Computed values

crystal	space group	case	functional	energy of substitution [eV]
PdNiGe	P4/nmm	Mo(Ni) defect, 1 out of 8	r2SCAN	2.35